DFT results

When DyRhBi intermetallic [Pnma] is calculated with a learned potential, quasi-harmonic to first order, on a structure that the potential relaxed and DFT didn't, the α$_c$ (300 K, MLIP) is 14.7 ppm/K.

We ran r²SCAN+rVV10 on the iron palladium arsenide FePdAs$_4$ [Fdd2] and found that its magnetic moment is 0.0 μB/atom.